At the PBEsol level, Hf2Ti2In2AlGa (Pmm2) ((2,2) superlattice) shows a ΔH_f of -0.33 eV atom⁻¹.

According to MN15-L, CsBiS2 (R3m) has a theoretical VBM–CBM gap of 1.65 eV. When CsBiS2 (γ) is measured, the band gap is 1.1 eV.